With r²SCAN+rVV10 with HSE06 band edges, we obtain for GaSb(110) covered by Cu2SiSe3(010) a valence band step from the substrate to the film of -0.519 eV and a conduction band step from the substrate to the film of 0.280 eV. With r²SCAN+rVV10, we obtain for HfN(100) on an AgCd2GaS4(100) substrate a shortest interfacial contact distance of 2.63 Å and an interfacial dipole of -2.33 eV. With r²SCAN+rVV10 with HSE06 band edges, we obtain for P42/mnm GeO2(100) on P63mc CdSe(10-10) a valence band step from the substrate to the film of -2.87 eV and a conduction band step from the substrate to the film of -0.576 eV. Calculations on the Cd/a-ZrO2 interface with r2SCAN meta-GGA (remark: a learned potential made the glass; this method failed a lab check: effective work function on HfO₂) yield a gate electrode EWF of 3.79 eV.